First-principles data

CuPt-ordered In₀.₅Ga₀.₅P (R3m, No. 160), (101̄0) biaxial strain, ε = +3% | GFN1-xTB (tight binding) | energy relative to the unstrained cell: 16.87 meV/atom | mean in-plane stress, positive in tension: 3.636 GPa
ordered In₀.₂₅Ga₀.₇₅As₀.₂₅Sb₀.₇₅ (R3m, No. 160), (0001) biaxial strain, ε = -3% | PBEsol | volume: 27 Å³ per atom
Y₃Pd₂Cu (P4/mmm, No. 123) | PBEsol | lowest optical phonon at the zone centre (negative if imaginary): 62.69 cm⁻¹ | resistivity from phonons at 300 K (in the basal plane): 16.84 μΩ cm | resistivity from phonons at 300 K (along c): 28.69 μΩ cm | electron-phonon coupling constant λ: 0.365 | electrons' mean free path at 300 K: 6.675 nm
Zn2ZrO4 (C2/m) | SCAN+rVV10 | calculated smallest direct gap: 3.327 eV
P (Amm2, No. 38), (001) biaxial strain, ε = +2% | HSE06+D3(BJ) | calculated smallest direct gap: 1.702 eV [measured: unstrained P (black, Cmce): band gap = 0.31 eV (electrical and photoconductivity measurements)]
Ca₃MgAs₂N₆ (P1, No. 1) | PBEsol | transverse speed of sound in a polycrystal: 3.689 km/s | elastic Debye temperature: 507.5 K
InBiS₂ (P2/c, No. 13) | optB86b-vdW | density of states within about 0.2 eV of the Fermi level: 0.139 states/eV per atom
face-centered cubic Zn | MN15-L | density of states within about 0.2 eV of the Fermi level: 0.297 states/eV per atom | mean Fermi velocity: 14.10 10⁵ m/s